Simulation summary

| crystal | system | functional | remark | result |
|---|---|---|---|---|
| adsorbed cyclo-CH₂CH₂CH₂CH₂CH on the (111) surface of nickel | - | r2SCAN+rVV10//rev-vdW-DF2 | the same calculation in rev-vdW-DF2 missed its lab check | formation energy (against CH4(g) and H2(g)) 3.96 eV |
| Ti(CH₃)(NH₃)Cl₃ adsorbed on the N/Ti-terminated TiN(100) surface | - | optB88-vdW//rev-vdW-DF2 | the same calculation in rev-vdW-DF2 missed its lab check | formation energy (against Ti(s), CH4(g), HCl(g), NH3(g) and H2(g)) -7.65 eV |
| substitutional Cl at the O site in a-InGaZnO with In:Ga:Zn = 1:3:2 | fourfold O site in the pristine host with Ga at 1.82 Å and Zn at 1.99, 2.00 and 2.02 Å, EF = EC, ½Cl₂ and ½O₂ as references | DD-PBE0 | a learned potential made the glass; not checked against measurements; one site in one model | formation energy (charge +1) 3.05 eV |
| Si-terminated C49-TiSi₂(021) slab (cell edges a < c < b) with adsorbed SiFN(CH₃)₂ | - | RPBE//rev-vdW-DF2 | the same calculation in rev-vdW-DF2 missed its lab check | formation energy (against CH4(g), NH3(g), SiH4(g), HF(g) and H2(g)) 0.79 eV |